Computed values

## ScP₂Se₆ in R3, rhombohedral
r²SCAN+rVV10 results
volume per atom: 25.9 A^3/atom

## Hg₂AgBS₄ in Pmn2₁, orthorhombic, (110) face, outermost layer BS, subsurface S, from the bulk band edges
DFT-HSE06 results
ionisation energy: 6.38 eV